Computed values

compound	symmetry	method	volume [Å^3/atom]
ZrCu₂SeS₂	Cm	r²SCAN	19.7